Computed values

[Boltzmann equation in r2SCAN] Ti5Al2CN2 [R-3m]: Wigner coherence term as a fraction of the total lattice thermal conductivity at 300 K (r2SCAN, Boltzmann transport) = 0.84 %, mean phonon Γ/ω at 300 K (r2SCAN BTE) = 0.47 %
[Boltzmann equation in r2SCAN] BeSiAsP [Cc]: Wigner coherence term as a fraction of the total lattice thermal conductivity at 300 K (r2SCAN, Boltzmann transport) = 0.09 %, ratio of maximum to minimum directional lattice thermal conductivity at 300 K from the Boltzmann transport equation with the r2SCAN functional = 1.09, worst-direction phonon thermal conductivity kph at 300 K (Boltzmann transport, r2SCAN) = 73.36 W/m·K, mean phonon Γ/ω (r2SCAN, 300 K) = 0.3 %, average lattice thermal conductivity at 300 K from the Boltzmann transport equation with r2SCAN = 76.01 W/m·K
[Boltzmann equation in r2SCAN] Ti3Sn7O20 [Cmmm]: Wigner coherence term as a fraction of the total lattice thermal conductivity at 300 K (r2SCAN, Boltzmann transport) = 5.13 %, ratio of maximum to minimum directional lattice thermal conductivity at 300 K from the Boltzmann transport equation with the r2SCAN functional = 1.28, worst-direction phonon thermal conductivity kph at 300 K (Boltzmann transport, r2SCAN) = 14.60 W/m·K, mean phonon Γ/ω (r2SCAN, 300 K) = 1.5 %, average lattice thermal conductivity at 300 K from the Boltzmann transport equation with r2SCAN = 16.27 W/m·K
[Boltzmann equation in r2SCAN] beryllium tungsten oxide (Be4WO7) [F-43m]: Wigner coherence term as a fraction of the total lattice thermal conductivity at 300 K (r2SCAN, Boltzmann transport) = 1.43 %, ratio of maximum to minimum directional lattice thermal conductivity at 300 K from the Boltzmann transport equation with the r2SCAN functional = 1.00, worst-direction phonon thermal conductivity kph at 300 K (Boltzmann transport, r2SCAN) = 41.99 W/m·K, mean phonon Γ/ω at 300 K (r2SCAN BTE) = 0.57 %, average κL (r2SCAN, 300 K) = 41.99 W/m·K
[Boltzmann equation in r2SCAN+rVV10] BaCaSn intermetallic [Pnma]: Wigner coherence term as a fraction of the total lattice thermal conductivity at 300 K (r2SCAN, Boltzmann transport) = 4.22 %, ratio of maximum to minimum directional lattice thermal conductivity at 300 K from the Boltzmann transport equation with the r2SCAN functional = 1.21, worst-direction phonon thermal conductivity kph at 300 K (Boltzmann transport, r2SCAN) = 1.63 W/m·K, mean phonon Γ/ω at 300 K (r2SCAN BTE) = 1.28 %, average lattice thermal conductivity at 300 K (r2SCAN+rVV10) = 1.76 W/m·K
[Boltzmann equation in r2SCAN] hexagonal dilithium peroxide [P63/mmc]: Wigner coherence term as a fraction of the total lattice thermal conductivity at 300 K (r2SCAN, Boltzmann transport) = 8.07 %, ratio of maximum to minimum directional lattice thermal conductivity at 300 K from the Boltzmann transport equation with the r2SCAN functional = 1.28, worst-direction phonon thermal conductivity kph at 300 K (Boltzmann transport, r2SCAN) = 5.70 W/m·K, mean phonon Γ/ω at 300 K (r2SCAN BTE) = 3.98 %, average lattice thermal conductivity at 300 K from the Boltzmann transport equation with r2SCAN = 6.75 W/m·K
[Boltzmann equation in r2SCAN+rVV10] magnesium zinc telluride (Mg3ZnTe4) [P-43m]: Wigner coherence term as a fraction of the total lattice thermal conductivity at 300 K (r2SCAN, Boltzmann transport) = 1.48 %, ratio of maximum to minimum directional lattice thermal conductivity at 300 K from the Boltzmann transport equation with the r2SCAN functional = 1.00, worst-direction phonon thermal conductivity kph at 300 K (Boltzmann transport, r2SCAN) = 11.02 W/m·K, mean phonon Γ/ω at 300 K (r2SCAN BTE) = 0.98 %, average lattice thermal conductivity at 300 K (r2SCAN+rVV10) = 11.0 W/m·K
[Boltzmann equation in r2SCAN] lutetium platinum fluoride (LuPtF7) [P21/c]: Wigner coherence term as a fraction of the total lattice thermal conductivity at 300 K (r2SCAN, Boltzmann transport) = 19.09 %, ratio of maximum to minimum directional lattice thermal conductivity at 300 K from the Boltzmann transport equation with the r2SCAN functional = 1.13, worst-direction phonon thermal conductivity kph at 300 K (Boltzmann transport, r2SCAN) = 2.19 W/m·K, mean phonon Γ/ω at 300 K (r2SCAN BTE) = 2.58 %, average κL (r2SCAN, 300 K) = 2.34 W/m·K
[Boltzmann equation in r2SCAN] mercury zinc telluride (HgZn2Te3) [Cc]: Wigner coherence term as a fraction of the total lattice thermal conductivity at 300 K (r2SCAN, Boltzmann transport) = 5.82 %, ratio of maximum to minimum directional lattice thermal conductivity at 300 K from the Boltzmann transport equation with the r2SCAN functional = 1.21, worst-direction phonon thermal conductivity kph at 300 K (Boltzmann transport, r2SCAN) = 1.56 W/m·K, mean phonon Γ/ω at 300 K (r2SCAN BTE) = 2.36 %, average lattice thermal conductivity at 300 K from the Boltzmann transport equation with r2SCAN = 1.74 W/m·K
[Boltzmann equation in r2SCAN+rVV10] In3AsSe6 [P-1]: Wigner coherence term as a fraction of the total lattice thermal conductivity at 300 K (r2SCAN, Boltzmann transport) = 19.56 %, ratio of maximum to minimum directional lattice thermal conductivity at 300 K from the Boltzmann transport equation with the r2SCAN functional = 2.30, worst-direction phonon thermal conductivity kph at 300 K (Boltzmann transport, r2SCAN) = 0.58 W/m·K, mean phonon Γ/ω at 300 K (r2SCAN BTE) = 3.72 %, average lattice thermal conductivity at 300 K from the Boltzmann transport equation with r2SCAN = 0.91 W/m·K, orientationally averaged lattice contribution to the thermal conductivity for a crystallite size of 20 nm at 300 K (vdW-corrected r2SCAN) = 0.595 W/m·K
[Boltzmann equation in r2SCAN] AlGeP [R3m]: Wigner coherence term as a fraction of the total lattice thermal conductivity at 300 K (r2SCAN, Boltzmann transport) = 0.16 %, ratio of maximum to minimum directional lattice thermal conductivity at 300 K from the Boltzmann transport equation with the r2SCAN functional = 2.01, worst-direction phonon thermal conductivity kph at 300 K (Boltzmann transport, r2SCAN) = 27.27 W/m·K, mean phonon Γ/ω at 300 K (r2SCAN BTE) = 0.37 %, average κL (r2SCAN, 300 K) = 45.63 W/m·K
[Boltzmann equation in r2SCAN+rVV10] potassium tin arsenide (KSnAs) [P63mc]: Wigner coherence term as a fraction of the total lattice thermal conductivity at 300 K (r2SCAN, Boltzmann transport) = 2.04 %, ratio of maximum to minimum directional lattice thermal conductivity at 300 K from the Boltzmann transport equation with the r2SCAN functional = 1.85, worst-direction phonon thermal conductivity kph at 300 K (Boltzmann transport, r2SCAN) = 2.19 W/m·K, mean phonon Γ/ω at 300 K (r2SCAN BTE) = 1.50 %, average lattice thermal conductivity at 300 K (r2SCAN+rVV10) = 3.4 W/m·K
[Boltzmann equation in r2SCAN] orthorhombic magnesium germanium nitride: Wigner coherence term as a fraction of the total lattice thermal conductivity at 300 K (r2SCAN, Boltzmann transport) = 0.40 %, ratio of maximum to minimum directional lattice thermal conductivity at 300 K from the Boltzmann transport equation with the r2SCAN functional = 1.08, worst-direction phonon thermal conductivity kph at 300 K (Boltzmann transport, r2SCAN) = 62.58 W/m·K, mean phonon Γ/ω at 300 K (r2SCAN BTE) = 0.41 %, average κL (r2SCAN, 300 K) = 65.4 W/m·K
[Boltzmann equation in r2SCAN+rVV10] Ga2SnTe [I-42d]: Wigner coherence term as a fraction of the total lattice thermal conductivity at 300 K (r2SCAN, Boltzmann transport) = 1.65 %, ratio of maximum to minimum directional lattice thermal conductivity at 300 K from the Boltzmann transport equation with the r2SCAN functional = 1.15, worst-direction phonon thermal conductivity kph at 300 K (Boltzmann transport, r2SCAN) = 8.45 W/m·K, mean phonon Γ/ω at 300 K (r2SCAN BTE) = 1.20 %, average lattice thermal conductivity at 300 K (r2SCAN+rVV10) = 9.31 W/m·K
[Boltzmann equation in r2SCAN+D4] silicon(II) sulfide [Cmc21]: Wigner coherence term as a fraction of the total lattice thermal conductivity at 300 K (r2SCAN, Boltzmann transport) = 1.14 %, average lattice thermal conductivity at 300 K (r2SCAN+rVV10) = 10.4 W/m·K, mean phonon Γ/ω at 300 K (r2SCAN BTE) = 2.48 %, worst-direction phonon thermal conductivity kph at 300 K (Boltzmann transport, r2SCAN) = 0.88 W/m·K, ratio of maximum to minimum directional lattice thermal conductivity at 300 K from the Boltzmann transport equation with the r2SCAN functional = 18.33
[Boltzmann equation in r2SCAN] spinel CdSc2S4: Wigner coherence term as a fraction of the total lattice thermal conductivity at 300 K (r2SCAN, Boltzmann transport) = 5.11 %, ratio of maximum to minimum directional lattice thermal conductivity at 300 K from the Boltzmann transport equation with the r2SCAN functional = 1.00, worst-direction phonon thermal conductivity kph at 300 K (Boltzmann transport, r2SCAN) = 6.74 W/m·K, mean phonon Γ/ω at 300 K (r2SCAN BTE) = 1.52 %, average κL (r2SCAN, 300 K) = 6.7 W/m·K
[Boltzmann equation in r2SCAN+rVV10] ZnInAsTe [R3m]: Wigner coherence term as a fraction of the total lattice thermal conductivity at 300 K (r2SCAN, Boltzmann transport) = 1.00 %, ratio of maximum to minimum directional lattice thermal conductivity at 300 K from the Boltzmann transport equation with the r2SCAN functional = 1.24, worst-direction phonon thermal conductivity kph at 300 K (Boltzmann transport, r2SCAN) = 10.56 W/m·K, mean phonon Γ/ω at 300 K (r2SCAN BTE) = 1.60 %, average lattice thermal conductivity at 300 K (r2SCAN+rVV10) = 12.3 W/m·K
[Boltzmann equation in r2SCAN] silver zinc indium telluride (AgZn2InTe4) [I-42m]: Wigner coherence term as a fraction of the total lattice thermal conductivity at 300 K (r2SCAN, Boltzmann transport) = 2.00 %, ratio of maximum to minimum directional lattice thermal conductivity at 300 K from the Boltzmann transport equation with the r2SCAN functional = 1.06, worst-direction phonon thermal conductivity kph at 300 K (Boltzmann transport, r2SCAN) = 3.62 W/m·K, mean phonon Γ/ω at 300 K (r2SCAN BTE) = 1.70 %, average lattice thermal conductivity at 300 K from the Boltzmann transport equation with r2SCAN = 3.77 W/m·K
[Boltzmann equation in r2SCAN] Ba3Fe3TaSi2O14 [P321]: Wigner coherence term as a fraction of the total lattice thermal conductivity at 300 K (r2SCAN, Boltzmann transport) = 19.65 %, mean phonon Γ/ω at 300 K (r2SCAN BTE) = 3.02 %
[Boltzmann equation in r2SCAN+rVV10] Cu2CdGeTe3S [Cm]: Wigner coherence term as a fraction of the total lattice thermal conductivity at 300 K (r2SCAN, Boltzmann transport) = 1.77 %, r2SCAN+rVV10 anisotropy ratio (max/min) of the lattice thermal conductivity at 300 K = 1.26, lattice thermal conductivity along the least conductive direction at 300 K (dispersion-corrected r2SCAN) = 3.37 W/m·K, mode-averaged phonon linewidth normalized by frequency at 300 K in r2SCAN with van der Waals corrections = 2.1 %, average lattice thermal conductivity at 300 K from the Boltzmann transport equation with r2SCAN = 3.87 W/m·K
[Boltzmann equation in r2SCAN] Cs2Li2GeO4 [P-1]: Wigner coherence term as a fraction of the total lattice thermal conductivity at 300 K (r2SCAN, Boltzmann transport) = 23.49 %, ratio of maximum to minimum directional lattice thermal conductivity at 300 K from the Boltzmann transport equation with the r2SCAN functional = 1.78, worst-direction phonon thermal conductivity kph at 300 K (Boltzmann transport, r2SCAN) = 0.73 W/m·K, mean phonon Γ/ω at 300 K (r2SCAN BTE) = 4.45 %, average κL (r2SCAN, 300 K) = 1.07 W/m·K
[Boltzmann equation in r2SCAN] scandium tellurate [P321]: Wigner coherence term as a fraction of the total lattice thermal conductivity at 300 K (r2SCAN, Boltzmann transport) = 7.41 %, ratio of maximum to minimum directional lattice thermal conductivity at 300 K from the Boltzmann transport equation with the r2SCAN functional = 1.14, worst-direction phonon thermal conductivity kph at 300 K (Boltzmann transport, r2SCAN) = 6.90 W/m·K, mean phonon Γ/ω at 300 K (r2SCAN BTE) = 1.31 %, average κL (r2SCAN, 300 K) = 7.22 W/m·K
[Boltzmann equation in r2SCAN] BaSr2UN4 [Fmm2]: Wigner coherence term as a fraction of the total lattice thermal conductivity at 300 K (r2SCAN, Boltzmann transport) = 7.32 %, ratio of maximum to minimum directional lattice thermal conductivity at 300 K from the Boltzmann transport equation with the r2SCAN functional = 2.13, worst-direction phonon thermal conductivity kph at 300 K (Boltzmann transport, r2SCAN) = 2.66 W/m·K, mean phonon Γ/ω at 300 K (r2SCAN BTE) = 3.30 %, average κL (r2SCAN, 300 K) = 3.87 W/m·K
[Boltzmann equation in r2SCAN] CuGa3As2Te2 [P-4m2]: Wigner coherence term as a fraction of the total lattice thermal conductivity at 300 K (r2SCAN, Boltzmann transport) = 0.42 %, ratio of maximum to minimum directional lattice thermal conductivity at 300 K from the Boltzmann transport equation with the r2SCAN functional = 1.62, worst-direction phonon thermal conductivity kph at 300 K (Boltzmann transport, r2SCAN) = 9.42 W/m·K, mean phonon Γ/ω at 300 K (r2SCAN BTE) = 0.68 %, average lattice thermal conductivity at 300 K from the Boltzmann transport equation with r2SCAN = 13.34 W/m·K